wurtzite-phase AlN(0001) layer between two platinum (111) contacts held at the same potential, MFM stack with abrupt interfaces, single-domain FE of 8 cation layers, FCC platinum strained to the FE lattice, first layer at the contact with P directed away from the metal | r2SCAN+rVV10 (remark: not checked against measurements; an electrode reconstructed) | avg. cation Bader charge, cation plane no. 7 2.40 e | avg. cation Bader charge, cation plane no. 8 2.35 e
gas-phase reaction SiMe3(iPr) → SiHMe3 + propene | ωB97M(2)//PBE0-D3(BJ) (remark: not checked against measurements) | reaction enthalpy at 298 K 114.7 kJ mol⁻¹